PBE0-D3(BJ) gives gaseous Ru(thd)2 (thd: 2,2,6,6-tetramethyl-3,5-heptanedionato) a Ru-O distance (centre to ligand) of 1.976 Å, an intrinsic atomic orbital charge on the central Ru of 0.95 e and a Bader charge on the central Ru of 1.26 e.

ωB97X-D3(BJ) gives gaseous RuO2Br⁻ (singlet, anion of: bromodioxoruthenium) a Ru-O distance (center to ligand) of 1.667 Å, a Ru-Br distance of 2.445 Å, a Br-Ru-O angle of 111 degrees and a O-Ru-O angle of 138 degrees.

ωB97X-D3(BJ) predicts that gaseous Ru(OH)4⁻ (quartet, anion of: tetrahydroxoruthenium) has a Ru-O distance (center to ligand) of 1.952 Å, a smallest O-Ru-O angle of 90 degrees and a largest O-Ru-O angle of 180 degrees.

ωB97X-D3(BJ) predicts that gaseous Ru(acac)2⁺ (quartet, cation of: bis(acetylacetonato)ruthenium) has a Ru-O distance (center to ligand) of 1.940 Å, a smallest O-Ru-O angle of 88 degrees and a largest O-Ru-O angle of 180 degrees.